Calculated properties

Compound  Space group  System  Method  Remark  Ionisation energy [eV]
Cs2TlVSe4  I-42m  (100) surface, 4.2 Å film  HISS  -  5.78
RbSbSr (100)  P4/nmm, tetragonal  8.4 Å thick film  r2SCAN  -  3.32
Pb3SnS3Se  R3m  (11-20) surface, 10.4 Å film  PBEsol  doubtful: the cell's symmetry or starting geometry may have kept it from a lower structure  4.37
AsB4NP2 (010)  Cm, monoclinic  4.6 Å thick film  HSE06  -  6.18
HgK4P2 (11-20)  R-3m, rhombohedral  14.0 Å thick film  r2SCAN  -  2.79
YFeF6  Fm-3m  (001) surface, 8.2 Å film  PBEsol  -  7.64
CaO6Ru2 (11-20)  P-31m, trigonal  5.2 Å thick film  SCAN+rVV10  -  4.86
Al2AsGaSb2 (100)  I-4m2, tetragonal  10.6 Å thick film  TASK  -  4.96
In2Ga2S3Se  -  sheet  PBEsol  doubtful  6.27
CuO8P2Zn2 (001)  P-1, triclinic  12.3 Å thick film  r2SCAN+D3(BJ)  -  7.58
HKSe3 (001)  P-1, triclinic  18.9 Å thick film  HSE06  -  5.37
ordered Sn0.25Ge0.75Se0.75Te0.25 (010)  Cm, monoclinic  10.1 Å thick film  PBEsol  -  4.70
BGa2P3 (11-20)  P3m1, trigonal  5.4 Å thick film  HISS  -  5.84
N3ScY2 (11-20)  P-3m1, trigonal  5.0 Å thick film  HSE06  -  3.17
SeTe2Zn3 (010)  Cc, monoclinic  12.6 Å thick film  r2SCAN+D4  -  5.49
AlB5N6  C2  (100) surface, 7.9 Å film  TASK  -  6.96